Simulation summary

| formula | space group | theory | calculated direct band gap [eV] | expt. |
|---|---|---|---|---|
| wurtzite zinc(II) oxide | P6$_{3}$mc | SCAN | 1.166 | band gap = 3.4 eV (298 K) |